r2SCAN+rVV10 gives a MoS2 monolayer with F on 5.7 S sites per nm² (A = 1.40 nm² per surface cell) (remark: a rebuilt layer, which a real surface needn't reach) a ΔE_vac vs. the unmodified surface (referenced to the potential deep in the slab) of -0.22 eV.
HSE06//r2SCAN+rVV10 gives Si(100)-(2×1), with one H on each dimer atom, after adsorbing 0.8 HCl per nm² (1.18 nm² cell) (remark: a rebuilt layer, which a real surface needn't reach; r2SCAN+rVV10 missed its lab check on level shifts) a ΔE_vac vs. the unmodified surface (referenced to the potential deep in the slab) of 0.22 eV.
rev-vdW-DF2//r2SCAN+rVV10 predicts that GaN(0001) with 75% of the surface Ga atoms terminated by NH2 and 25% by NH3, after replacement of 8.6 NH2/nm² with F (A = 1.05 nm² per surface cell) (remark: the polar slab has an unscreened field) has a ΔE_vac vs. the unmodified surface (referenced to the potential deep in the slab) of 1.93 eV.
RPBE//r2SCAN+rVV10 predicts that initially bare α-Al2O3(0001), after adsorbing 15.3 HCl per nm² (1.37 nm² cell) (remark: a rebuilt layer, which a real surface needn't reach) has a ΔE_vac vs. the unmodified surface (referenced to the potential deep in the slab) of 2.80 eV.
RPBE//r2SCAN+rVV10 gives an a-HfO2 surface prepared with 6.7 OH per nm² and then dosed to an uptake of 1.7 HF per nm² (A = 1.20 nm² per surface cell) (remark: a rebuilt layer, which a real surface needn't reach; one patch of a glass that a learned potential made) a ΔE_vac vs. the unmodified surface (referenced to the potential deep in the slab) of 0.32 eV.
rev-vdW-DF2//r2SCAN+rVV10 gives SiO2(0001) (α-quartz, 9.7 geminal silanols per nm² as prepared) after adsorption of HCl to a coverage of 0.7 per nm² (A = 1.44 nm² per surface cell) a ΔE_vac vs. the unmodified surface (referenced to the potential deep in the slab) of 0.13 eV.
r2SCAN+rVV10 gives a rearranged form of amorphous InGaZnO4 with OH, after replacing 6.9 OH per nm² by Br (1.16 nm² cell) (remark: a rebuilt layer, which a real surface needn't reach; one patch of a glass that a learned potential made) a ΔE_vac vs. the unmodified surface (referenced to the potential deep in the slab) of 1.27 eV.
rev-vdW-DF2//r2SCAN+rVV10 gives hydroxyl-terminated cubic bixbyite In2O3(111) carrying 3.4 bridging OH groups per nm², after 1.1 OH groups per nm² were each replaced by one Br (A = 1.78 nm² per surface cell) a ΔE_vac vs. the unmodified surface (referenced to the potential deep in the slab) of 0.67 eV.
HSE06//r2SCAN+rVV10 predicts that 3.7 HF per nm² adsorbed on hydroxylated wurtzite ZnO(0001) with 5.6 bridging OH per nm² (A = 1.08 nm² per surface cell) (remark: a rebuilt layer, which a real surface needn't reach; the polar slab has an unscreened field) has a ΔE_vac vs. the unmodified surface (referenced to the potential deep in the slab) of 2.52 eV.
rev-vdW-DF2//r2SCAN+rVV10 gives β-Si3N4(0001) with 6.0 NH2 and 6.0 NH per nm², after replacing 4.0 NH2 per nm² by Cl (A = 1.50 nm² per surface cell) a ΔE_vac vs. the unmodified surface (referenced to the potential deep in the slab) of 1.52 eV.
HSE06//r2SCAN+rVV10 predicts that HCl-covered MgO(100) (11.4 HCl/nm², initially bare) (A = 1.41 nm² per surface cell) (remark: a rebuilt layer, which a real surface needn't reach) has a ΔE_vac vs. the unmodified surface (referenced to the potential deep in the slab) of 3.12 eV.
HSE06//r2SCAN+rVV10 predicts that HCl-adsorbed rutile TiO2(110) (surface density 5.2 HCl nm⁻², no preadsorbed species) (A = 1.15 nm² per surface cell) (remark: a rebuilt layer, which a real surface needn't reach; sensitive to the slab's thickness) has a ΔE_vac vs. the unmodified surface (referenced to the potential deep in the slab) of 0.49 eV.
HSE06//r2SCAN+rVV10 predicts that AlN(0001), with NH2 on three in four of the top Al atoms and NH3 on the rest, after adsorbing 8.0 HF per nm² (1.00 nm² cell) (remark: the polar slab has an unscreened field) has a ΔE_vac vs. the unmodified surface (referenced to the potential deep in the slab) of 0.92 eV.
r2SCAN+rVV10 predicts that initially bare InP(110), after adsorbing 5.4 F per nm² (1.47 nm² cell) (remark: a rebuilt layer, which a real surface needn't reach; this method missed its lab check on level shifts) has a ΔE_vac vs. the unmodified surface (referenced to the potential deep in the slab) of 0.47 eV.
HSE06//r2SCAN+rVV10 predicts that the pristine monoclinic ZrO2(-111) slab after adding 5.3 HCl per nm² as adsorbate (A = 1.33 nm² per surface cell) (remark: a rebuilt layer, which a real surface needn't reach) has a ΔE_vac vs. the unmodified surface (referenced to the potential deep in the slab) of 1.17 eV.
HSE06//r2SCAN+rVV10 gives the reconstructed clean β-Ga2O3(010) surface after adsorption of 10.2 H/nm² (A = 1.37 nm² per surface cell) (remark: a rebuilt layer, which a real surface needn't reach) a ΔE_vac vs. the unmodified surface (referenced to the potential deep in the slab) of -1.60 eV.
RPBE//r2SCAN+rVV10 gives the clean p(2×2)-reconstructed Ge(100) surface with asymmetric (buckled) dimers after uptake of 1.6 HCl/nm² (A = 1.28 nm² per surface cell) (remark: r2SCAN+rVV10 missed its lab check on level shifts) a ΔE_vac vs. the unmodified surface (referenced to the potential deep in the slab) of 0.55 eV.
HSE06//r2SCAN+rVV10 gives hydroxylated rutile SnO2(110), with 4.7 terminal OH and 4.7 bridging OH per nm², after adsorbing 4.7 HCl per nm² (1.29 nm² cell) (remark: sensitive to the slab's thickness) a ΔE_vac vs. the unmodified surface (referenced to the potential deep in the slab) of 0.69 eV.
r2SCAN+rVV10 gives (111)-oriented bixbyite-phase Y2O3 with HF adsorbed on its previously bare surface at an areal density of 6.2 nm⁻² (A = 1.94 nm² per surface cell) (remark: a rebuilt layer, which a real surface needn't reach) a ΔE_vac vs. the unmodified surface (referenced to the potential deep in the slab) of -1.18 eV.
HSE06//r2SCAN+rVV10 predicts that 4H-SiC(0001), with one H on each top Si atom, after adsorbing 2.0 HF per nm² (A = 0.98 nm² per surface cell) (remark: a rebuilt layer, which a real surface needn't reach; on the hexagonally stacked one of this polytype's two terraces; r2SCAN+rVV10 missed its lab check on level shifts) has a ΔE_vac vs. the unmodified surface (referenced to the potential deep in the slab) of 0.26 eV.
r2SCAN+rVV10 predicts that Si0.5Ge0.5(100)-(2×1), with one H on each dimer atom, after replacing 4.9 H per nm² by Br (1.23 nm² cell) (remark: one random arrangement of the alloy; this method missed its lab check on level shifts) has a ΔE_vac vs. the unmodified surface (referenced to the potential deep in the slab) of 0.87 eV.